{"compound": "MoNi6Ru3W2", "space_group": "#12", "method": "RPA@r2SCAN", "mixing enthalpy with respect to P4/mmm WRuNi2 and P4/mmm MoRuNi2 [meV per atom]": -15.70}